Calculations on Si2Cl6 adsorbed on Ru(0001) bearing a monolayer H overlayer in fcc hollows (molecular adsorption, coverage 0.99 nm⁻²) with r²SCAN+rVV10 yield a net Bader charge of the adsorbate of -0.02 e and a work function shift upon adsorption of -0.11 eV.

Calculations on Au3Zr (Pmmn, no. 59) (with b the longer of the a and b axes) with DFT-PBEsol (remark: not checked against measurements) yield an electron-phonon coupling constant λ of 0.398, an electron–phonon transport coupling parameter λtr for current along a of 0.395, a transport e-ph coupling strength in the b direction, λtr,b of 0.441, a transport EPC constant λtr (c axis) of 0.446 and a logarithmic mean phonon energy, ω_log of 9.93 meV.

Calculations on the C6H5NH2···Si(NH2)(OSiH3)3 reactant complex on the gas-phase pathway to NH3 + Si(OSiH3)3(NHC6H5) (singlet; second reactant: a molecular model of an amino group on oxide; surface modeled: silicon oxynitride) with r²SCAN-D4//ωB97X-D3(BJ) (remark: not checked against measurements) yield an enthalpy relative to the separated reactants at 298 K of -26.1 kJ/mol.

Calculations on gaseous HO2 (name: hydroperoxyl radical) with ωB97M-V//ωB97X-D3(BJ) yield a contribution of oxygen 2p atomic orbitals to the molecular orbital that loses an electron on vertical ionization of 95 % and an rms radius of the orbital vacated by ionization without geometry relaxation of 1.0 Å.

Calculations on gas-phase negative ion formation via e⁻ + GaH2(OH2) → GaH(OH2) + H⁻ with B2GP-PLYP-D3(BJ)//ωB97X-D3(BJ) (remark: not checked against measurements) yield a thermochemical threshold at 0 K of 1.24 eV.

With a mean-field microkinetic model on optB88-vdW//rev-vdW-DF2 (worse than guessing on published processes), we obtain for thermal ALD of Al3Sc on Al/Sc-terminated Al3Sc(111) from Sc(Me-amd)Cp2, then Al(N(CH3)2)3, then H2 (doses: 10 Pa for 2 s then 100 Pa for 10 s then 100 Pa for 10 s, with 5 s purges, Me-amd: N,N'-dimethylacetamidinate) (remark: this model missed its lab check; the model has no sink for the precursor's carbon, so any that stays limits growth; saturation is unsure, as dense layers rebuild the surface; no growth of Al3Sc, with solid ScN favoured; that may be false, as this functional puts deposition too far uphill; not yet steady) a net per-cycle Al growth at 300 °C of 0.00 atoms/nm², a net per-cycle Sc growth at 300 °C of 0.012 atoms/nm², a net per-cycle Al growth at 400 °C of 0.020 atoms/nm² and a net per-cycle Sc growth at 400 °C of 0.020 atoms/nm².

Calculations on H2O + AlCl2(AsH2)(H2O) → AsH3 + AlCl2(OH)(H2O) (in water) (undissociated solutes at 1 mol L⁻¹ in pure water, no explicit solvent molecules) with LC-ωPBE-D3(BJ)/SMD//B3LYP-D4 (remark: checked against only a few measurements) yield a ΔrG(25 °C) of -74.2 kJ/mol.

Calculations on aluminum at an interstitial site in orthorhombic GeSe (μi = μi(pure element) for every species) with r²SCAN+rVV10 with HSE06 band edges (remark: a lower state may be missing; not checked against measurements) yield a ΔHf (EF = E_VBM + Eg/2) of 0.74 eV and a thermodynamically stable charge state at EF = E_VBM + Eg/2 of 1 e.

With optB88-vdW//rev-vdW-DF2, we obtain for the bond scission of adsorbed AlHI2 that gives AlI2* and H* on copper (111) (remark: this method puts whole depositions too far uphill) a ΔrE for separately adsorbed species of 0.13 eV.

With rev-vdW-DF2, we obtain for the reaction Co(tmeda)Cl* → Co(tmeda)* + Cl* on Co/Si-terminated CoSi(100) (tmeda: tetramethylethylenediamine) a transition-state Co–Cl bond length for the bond being broken of 3.52 Å, an imaginary frequency of the transition state (magnitude, rigid slab) of 28 cm-1, a Bader charge on the adsorbate in the transition state (net) of -0.40 e and a ZPE(TS) − ZPE(reactant state) of -0.05 eV.

Calculations on an O atom (bonded to 1 Ga and 3 Zn; to 1 Ga and 2 Zn without the defect; 3.11 Å from the defect) at interstitial H (charge -1; as a hydroxyl; nearest metals Ga at 2.3 Å, Zn at 2.6 Å, Ga at 2.7 Å, Zn at 2.9 Å and Zn at 3.3 Å) in amorphous multicomponent oxide with In, Ga and Zn cations in a mole ratio of 1:3:2 with DFT-r2SCAN (remark: not checked against measurements; a learned potential made the glass; metals trap two of the electrons, and in HSE06 such forms are almost never as stable as charge +1; without the cell's charged background, about 0.2 eV higher per unit of positive charge; with the core hole its sign may differ) yield an initial-state O 1s binding energy relative to the average for oxygen in the defect-free film of 0.57 eV and an initial-state O 1s core-level binding energy shift relative to the same atom in the defect-free structure of 0.29 eV.

Calculations on an O atom (neighbours Ga at 1.90 Å (which has 4 O), In at 2.20 Å (7 O), In at 2.21 Å (6 O), In at 2.57 Å (6 O); 3.27 Å from the defect) at an O vacancy (charge 0; the missing O was bonded to 2 Ga and 1 Zn; nearest metals Ga at 1.4 Å, Zn at 1.4 Å, Ga at 2.1 Å, Zn at 3.5 Å and Zn at 3.6 Å) in amorphous InGaZnO4 generated with a cooling rate of 3 K/ps (broadening of 1 eV, energy axis shifted so the ZnO peak matches experiment) with LAK with a full core hole on r²SCAN geometries (remark: not checked against measurements; a learned potential made the glass) yield a σ_peak (O K-edge absorption, 1st of 3 peaks) of 1.09 Mb, a X-ray absorption cross-section σ at the 2nd of 3 O K-edge peaks of 0.99 Mb and an O K-edge NEXAFS cross section at the 3rd of 3 maxima of 0.91 Mb.

With r²SCAN on r²SCAN+rVV10 geometries, we obtain for the adsorbed product of the step O-H* + HfCp2Me2 → O-Hf(C5H5)2Me* + CH4 on (101)-oriented α-cristobalite SiO2 with a single-silanol surface concentration of 4.9 × 10¹⁴ cm⁻² (surface coverage 0.61 nm⁻²) (remark: the product may have lower forms) an adsorbate-induced vacuum level shift relative to the adsorbate-free surface of -0.65 eV.

Calculations on polar orthorhombic (Pca21) ZrO2 with Zn on 3.12% of the cation sites and compensating vacancies on 1.56% of the O sites ((111) film at +2% biaxial strain, one quasi-random Zr31ZnO63 cell, single domain, axis 1 the long one and 3 along the polarization as counted from fluorite) with DFT (LDA) (remark: not checked against measurements) yield a stiffness matrix element C11 of 303 GPa, a stiffness matrix element C22 of 365 GPa, a stiffness matrix element C33 of 368 GPa, a stiffness matrix element C23 of 122 GPa, a stiffness matrix element C13 of 95 GPa and a stiffness matrix element C12 of 120 GPa.

Calculations on the band of the antisymmetric Si-O stretch of O bonded to two Si (one mode per cell) at the reacting site after the step O-H* + SiMe3(NMe2) → O-SiMe3* + HNMe2 on Si(100)-(2×1), with one OH and one H on each dimer, and every OH on the same side of the row (1.2 nm² cell) with DFT-PBEsol (remark: the product may have lower forms) yield an average bond length for the stretching mode of 1.661 Å.

Calculations on gaseous CFI3 (name: fluorotriiodomethane) with ωB97X-D3(BJ) yield a Hirshfeld atomic charge of C of -0.03 e, a Hirshfeld atomic charge of F of -0.07 e and a per-atom I Hirshfeld charge of 0.03 e.